Computed values

Calculations on LiPr₂(CN₂)₂F₃ in C2/c with r2SCAN yield an electron occupation of the 2p subshell per fluorine atom of 5.6 and a centre of gravity of the occupied F 2p states with respect to the top of the valence band of -4.30 eV.

Calculations on Bi₂S₂BrCl in Pmm2 with r²SCAN+rVV10 yield a Vzz at the Br nucleus of -20.5 ×10²¹ V/m², a ηQ(Br) of 0.14, a Br quadrupolar coupling magnitude of 153 MHz, a highest Br NQR frequency of 76.9 MHz, a Vzz at the Cl nucleus of -8.61 ×10²¹ V/m² and a ηQ(Cl) of 0.23.